First-principles data

Calculations on Li7Ti5O12 (space group P1, #1) with r2SCAN+U yield a calculated minimum direct band gap of 0.80 eV.
Calculations on Ba4BiIr3O12 (space group C2/m) with DFT-r2SCAN yield an average net Bader charge per Ba atom of 1.63 e, an average net Bader charge per Bi atom of 2.02 e, an average net Bader charge per Ir atom of 1.73 e and an average net Bader charge per O atom of -1.14 e.
Calculations on CaAgF6 (space group P-1) with r2SCAN shifted to the HSE06 gap yield a calculated energy difference ΔE (absorption onset minus band gap) of 0.08 eV, an optical absorption edge at 10 μm⁻¹ (direct transitions only) of 2.29 eV, a direct contribution to the absorption coefficient at 589 nm of 0.00 per μm and an ideal solar cell efficiency for a 0.5 μm thick absorber with direct absorption only of 12.0 %.
Calculations on TiWB (space group Cmcm, #63) with DFT-r2SCAN yield an average Bader volume per Ti atom of 8.8 Å3, an average Bader volume per W atom of 17.6 Å3 and an average Bader volume per B atom of 10.3 Å3.
Calculations on Rb3NaCe2Se6 (space group C2/m) with r2SCAN + spin-orbit coupling yield a spin-orbit-induced spin splitting in the valence band of 0.00 meV, a coefficient α of the SOC-induced valence-band spin splitting of 0.00 eV Å, an energy separation of the spin-split conduction bands of 0.00 meV and a spin-splitting parameter α of the conduction band of 0.00 eV Å.
With r2SCAN+rVV10, we obtain for Y3Sc3RuBi2 (space group P-62m, #189) an Y 4d orbital occupancy per atom of 2.1, a mean energy of the filled yttrium 4d states measured from the Fermi level of -1.93 eV, a Sc 3d orbital occupancy per atom of 1.7, a mean energy of the filled scandium 3d states measured from the Fermi level of -1.62 eV, a Ru 4d orbital occupancy per atom of 7.5 and a mean energy of the filled ruthenium 4d states measured from the Fermi level of -2.35 eV.
With DFT-r2SCAN, we obtain for Cr2GaC (space group R3m, #160) a formation energy of -0.07 eV per atom.
With r2SCAN+rVV10, we obtain for LuInI6 (space group C2, #5) a V/N of 40.1 Å³/atom.
With DFT-r2SCAN, we obtain for Y3Ir2Ge2 (space group Pbcm, #57) a formation energy of -0.99 eV per atom.
With r2SCAN+rVV10, we obtain for Cs2RbRhO2 (space group Pnnm, #58) a hull distance of 52 meV/atom, a cohesive energy (E_coh) of 3.36 eV per atom and a crystallographic density Dx of 4.99 g/cc.
With DFT-r2SCAN, we obtain for krauskopfite (BaSi2O4(OH)2·2H2O) a minimum hydrogen–oxygen bond distance d_min of 0.97 Å, a minimum silicon–oxygen bond distance d_min of 1.58 Å and a minimum barium–oxygen bond distance d_min of 2.74 Å.
Calculations on La12GaSi5 (space group Immm, #71) with DFT-r2SCAN yield a reflectance at 450 nm of 53 %, a reflectance at 550 nm of 56 %, a reflectance at 633 nm of 57 % and a reflectance at 650 nm of 58 %.
With DFT-r2SCAN, we obtain for La5Al (space group Cmmm) a ρλ along the worst axis of 17.7 ×10⁻¹⁶ Ω m².
With DFT-r2SCAN, we obtain for Ca2Ag3InAl4 (space group P-4m2, #115) a DOS at the Fermi level of 0.43 per eV per atom.
Calculations on TlFeO2Br2 (space group Pmm2, #25) with r2SCAN+U+rVV10 shifted to the HSE06 gap yield an index of refraction along a at a wavelength of 589 nm of 2.55, an index of refraction along b at a wavelength of 589 nm of 2.35 and an index of refraction along c at a wavelength of 589 nm of 2.52.
With r2SCAN+rVV10, we obtain for Ba3IrPt (space group R-3m, #166) a magnetic polarization J of 0.033 T and a spin polarization P at the Fermi energy of -32 %.